First-principles data

Formula  Functional  Remark  Barrier height for holes going from the film to the substrate [eV]  Barrier height for electrons going from the substrate to the film [eV]  experiment
Ag2ZnSnS4(001) [I-42m]/WSe2(0001) [P6_3/mmc]  r2SCAN+rVV10 with HSE06 band edges  -  -0.17  -0.26  -
KBr(110) [Fm-3m]/CaPtF6(01-12) [R-3]  r2SCAN+rVV10 with HSE06 band edges  -  1.88  2.75  -
Ta3N5(110) [Cmcm]/CaWO4(001) [I4_1/a]  r2SCAN+rVV10 with HSE06 band edges  -  2.87  -0.48  -
AgInS2(110) [I-42d]/AgInSe2(110) [I-42d], coincidence cell 2  r2SCAN+rVV10  not checked against measurements  -0.28  0.17  -
AlN(11-20) [P6_3mc]/BiVO4(010) [Pbcn]  r2SCAN+rVV10 with HSE06 band edges  -  0.27  2.36  -
CuInS2(103) [I-42d]/AgGaS2(103) [I-42d], coincidence cell 2  r2SCAN+rVV10 with HSE06 band edges  not checked against measurements  0.51  -0.57  -
Na2O(111) [Fm-3m]/Al5C3N(0001) [P6_3/mmc]  r2SCAN+rVV10 with HSE06 band edges  -  -1.54  -0.25  -
SiGe(110) [F-43m]/NdS2(100) [P2_1/c]  r2SCAN+rVV10 with HSE06 band edges  4f levels left out  0.93  0.92  -
AgCd2GaS4(100) [Pmn2_1]/LiI(100) [Fm-3m]  r2SCAN+rVV10 with HSE06 band edges  -  0.49  -2.25  -
P-4m2 InGaSb2(100) [zincblende (110)] on C2/c SrAl4O7(001)  r2SCAN+rVV10 with HSE06 band edges  -  3.23  -2.25  -
CsGeI3(11-20) [R3m]/RbSmS2(10-14) [R-3m]  r2SCAN+rVV10 with HSE06 band edges  4f levels left out  0.19  -1.83  -
BaSe3(100) [P-42_1m]/Cs2PtC2(11-20) [P-3m1]  r2SCAN+rVV10 with HSE06 band edges  -  -1.17  -0.83  -
Tl2O(0001) [R-3m]/Ca3WO6(001) [P2_1/c]  r2SCAN+rVV10 with HSE06 band edges  -  1.96  -1.70  -
RuSe2(100) [Pa-3]/AgGaS2(101) [I-42d]  r2SCAN+rVV10 with HSE06 band edges  -  -0.05  -1.10  -
I-42d CuInS2(101) on P21/c PrCuS2(001)  r2SCAN+rVV10 with HSE06 band edges  4f levels left out  -0.22  -1.09  -
Pnma YCuS2(101) on Immm RbO(011)  r2SCAN+rVV10 with HSE06 band edges  -  -1.53  -2.38  -
BaAl2Te4(100) [P4/nbm]/NaMgAs(001) [P4/nmm]  r2SCAN+rVV10 with HSE06 band edges  -  -2.00  -1.74  -
Pr2O2Se(0001) [P-3m1]/Te(10-10) [P3_121]  r2SCAN+rVV10 with HSE06 band edges  4f levels left out  -0.56  2.03  -
I-42d ZnGeP2(110) on I-42d ZnSiAs2(110)  HSE  not checked against measurements  -0.24  -0.07  -
AlP(100) [F-43m]/ZnSnP2(100) [I-42d], coincidence cell 3  r2SCAN+rVV10  not checked against measurements  -0.76  -0.17  -
I4/mmm Ba2PbO4(001) on P21/c NdSe2(100)  r2SCAN+rVV10 with HSE06 band edges  4f levels left out  -2.96  -1.00  -
AlF3(10-14) [R-3c]/ScF3(110) [Pm-3m]  r2SCAN+rVV10 with HSE06 band edges  -  -0.56  1.40  -
CdZnTe2(001) [P-4m2] [zincblende (100)]/ZnSnSb2(100) [I-42d], coincidence cell 3  HSE  not checked against measurements  -0.55  0.62  -
AlGaAs2(001) [P-4m2] [zincblende (100)]/GaAs(100) [F-43m], coincidence cell 2  HSE  not checked against measurements  -0.25  0.18  the interface of GaAs with Ga0.5Al0.5As: valence band offset = 210 meV, or 0.21 eV (in size, deduced from two-dimensional hole gas at modulation-doped heterojunction)